Computed values

* AlMnYO5 (Pbam, no. 55): r2SCAN+U and HSE06 electronic contribution to the dielectric constant 4.44, ε_ion 7.73, n 2.11, birefringence Δn 0.212, sub-bandgap reflectance 0.127, αel 10.7 Å³ per formula unit
* DyNa3Cl6 (P21/c, no. 14): r2SCAN and r2SCAN+rVV10 electronic contribution to the dielectric constant 2.70, n 1.64, birefringence Δn 0.010, sub-bandgap reflectance 0.059, αel 20.9 Å³ per formula unit, maximum polar LO phonon wavenumber 300 cm-1
* SnGe3Se4 (Pm): HSE06 electronic contribution to the dielectric constant 13.0, n 3.61, birefringence Δn 0.214, sub-bandgap reflectance 0.321, αel 37.5 Å³ per formula unit
* Ca2P2O7 (dicalcium pyrophosphate) (C2/m, no. 12): r²SCAN electronic contribution to the dielectric constant 2.64, ε_ion 4.55, n 1.62, birefringence Δn 0.029, sub-bandgap reflectance 0.057, αel 12.1 Å³ per formula unit; vs experiment: Ca2P2O7 (phase not stated): refractive index 1.585 (at 589 nm)
* AgGaCr2O8 (P-3): HSE06 electronic contribution to the dielectric constant 3.85, n 1.96, birefringence Δn 0.188, sub-bandgap reflectance 0.106, αel 18.7 Å³ per formula unit
* ZrMo2O8 (P-3m1): r2SCAN and r2SCAN+rVV10 electronic contribution to the dielectric constant 3.89, ε_ion 8.28, n 1.97, birefringence Δn 0.164, sub-bandgap reflectance 0.107, αel 19.7 Å³ per formula unit
* VMgLa2O6 (R-3, no. 148): r2SCAN+U and HSE06 (remark: has imaginary modes) electronic contribution to the dielectric constant 4.71, n 2.17, birefringence Δn 0.040, sub-bandgap reflectance 0.136, αel 15.7 Å³ per formula unit, maximum polar LO phonon wavenumber 712 cm-1
* ZnHgS2 (Pmn21, no. 31): r²SCAN electronic contribution to the dielectric constant 7.09, ε_ion 6.84, n 2.66, birefringence Δn 0.078, sub-bandgap reflectance 0.206, αel 14.4 Å³ per formula unit
* SnPdAg2F8 (P-1, no. 2): r²SCAN electronic contribution to the dielectric constant 3.05, ε_ion 3.22, n 1.75, birefringence Δn 0.326, sub-bandgap reflectance 0.074, αel 17.6 Å³ per formula unit
* AlCr5Se8 (F-43m): r2SCAN and HSE06 electronic contribution to the dielectric constant 12.0, ε_ion 2.05, n 3.47, birefringence Δn 0.000, sub-bandgap reflectance 0.305, αel 55.9 Å³ per formula unit
* Ga2SiO4F2 (Pnma, no. 62): HSE06 electronic contribution to the dielectric constant 2.85, n 1.69, birefringence Δn 0.031, sub-bandgap reflectance 0.066, αel 8.44 Å³ per formula unit
* BiSrLi (Pnma, no. 62): HSE06 electronic contribution to the dielectric constant 10.1, n 3.17, birefringence Δn 0.075, sub-bandgap reflectance 0.271, αel 15.4 Å³ per formula unit